DFT results

The neutral nitrogen interstitial (N$_{i}$) in ordered W$_{0.625}$Mo$_{0.375}$ in R32 (32-atom cell, W-rich) was studied in DFT-r2SCAN, where its E$_{form}$ equals 0.4 eV.
A neutral zinc-on-cadmium antisite defect (ZnCd) (next to 4 S) in CdZn$_3$S$_3$Se in P3m1 (48-atom cell, from the pure elements) was studied in r2SCAN+D3(BJ) (remark: doubtful: it includes the strain energy of another functional's geometry), where its E$_{form}$ equals -0.4 eV.
A neutral Sn vacancy (site 3 of 3) in Sn3GeO5 in P21 (36-atom cell, from the pure elements) was studied in DFT-HSE06, where its E$_{form}$ equals 1.6 eV.
A neutral H interstitial in CuGa2Te4 in I-42m (35-atom cell, from the pure elements) was studied in PET-OMat-S (machine-learned potential), where its E$_{form}$ equals 0.4 eV.
Within SOGGA, a neutral Au vacancy in SrAuSbSe3 in P21/m (24-atom cell, from the pure elements) is found to have an E$_{form}$ of 0.4 eV.
Within DFT-HSE06, a neutral tungsten-on-cobalt antisite defect (WCo) (next to 4 Al, 4 Co and 4 W) in TiWCo$_3$Al$_3$ in P$\bar{4}$m2 (32-atom cell, from the pure elements) (remark: doubtful: it includes the strain energy of another functional's geometry) is found to have an E$_{form}$ of 1.1 eV.
Within rVV10, a neutral Se monovacancy (V_Se) (site 1 of 3) in Sb₂SSeTe in #1 (30-atom supercell, referenced to the pure elements) (remark: doubtful: it relaxed to a cell whose proportions differ from the given one's by over 8%) is found to have an E$_{form}$ of 1.2 eV.
A neutral Sb vacancy in Au2Ga2Sb in P63/mmc (30-atom cell, from the pure elements) was studied in DFT (LDA) (remark: doubtful: it includes the strain energy of another functional's geometry), where its E$_{form}$ equals 1.1 eV.
Within DFT-r2SCAN, a neutral indium-on-phosphorus antisite defect (InP) (site 6 of 8) in InGa$_5$Al$_2$P$_8$ in Pm (32-atom cell, from the pure elements) (remark: doubtful) is found to have an E$_{form}$ of 3.7 eV.
Within DFT-HSE06, a neutral tungsten-on-molybdenum antisite defect (WMo) in TaW$_3$MoN$_5$ in P3m1 (40-atom cell, from the pure elements) (remark: doubtful: it includes the strain energy of another functional's geometry) is found to have an E$_{form}$ of 0.4 eV.
Within DFT (LDA), a neutral ruthenium-on-aluminum antisite defect (RuAl) (8-fold site) in Ru$_3$CoNi$_2$Al$_6$ in I4/mmm (24-atom cell, from the pure elements) (remark: doubtful: it includes the strain energy of another functional's geometry) is found to have an E$_{form}$ of 2.8 eV.
Within MACE-MPA-0 (machine-learned potential), a neutral Sn-on-Cu antisite in CoCuSn2 in P-6m2 (32-atom cell, from the pure elements) is found to have an E$_{form}$ of 0.7 eV.